First-principles data

crystal	symmetry	functional	result
Mo2Ga4Al3	C2/m	r²SCAN	formation energy -0.17 eV/atom
intermetallic Ni2Ir	Immm	r²SCAN	mean Bader charge (Ni) 0.22 e; mean Bader charge (Ir) -0.43 e
C23H13NO2	P21/m	r2SCAN+rVV10	distance to the next valence band 0.00 eV
iron protactinium fluoride FePaF6	Immm	r2SCAN+U	net magnetic moment 0.62 μB/atom
C7H6BFO2	P-1	r2SCAN+rVV10	electrons per atom (filled shells, C 2p) 2.8; band centre from the valence band top (filled shells, C 2p) -4.38 eV; electrons per atom (filled shells, H 1s) 0.6; band centre from the valence band top (filled shells, H 1s) -5.58 eV; electrons per atom (filled shells, B 2p) 1.3; band centre from the valence band top (filled shells, B 2p) -4.66 eV
intermetallic Cu3Au2Ga	Cmmm	r²SCAN	electrons per atom (filled shells, Ga 4p) 2.7; band centre from the Fermi level (filled shells, Ga 4p) -4.19 eV
intermetallic Tm6Mn23	Fm-3m	r²SCAN	electrons per atom (filled shells, Tm 5d) 2.3; band centre from the Fermi level (filled shells, Tm 5d) -2.05 eV; electrons per atom (filled shells, Mn 3d) 5.6; band centre from the Fermi level (filled shells, Mn 3d) -3.05 eV
C15H12N4OS	P-1	r2SCAN+rVV10	bulk over shear modulus 2.50; longitudinal sound speed 3.73 km/s; transverse sound speed 1.90 km/s; mean sound speed 2.13 km/s; Debye temperature 301 K; minimum lattice thermal conductivity 0.94 W/(m K)